monoclinic HfO₂, vacancy-Zr pair (v_{O}–Zr_{Hf}), q = -1, S = 1/2, 4-fold coordinated O site with a mean Hf–O distance of 2.20 Å, approximate C1 symmetry; DD-PBE0 on HSE06 geometries; summed spin population Σρ(Hf): 0.32 electrons; summed spin population Σρ(O): 0.28 electrons; summed spin population Σρ(Zr): 0.41 electrons